{"formula": "RbBiF₄", "sg": "R3̄m", "xc": "GGA-PBEsol", "cell volume per atom [A^3/atom]": 18.2}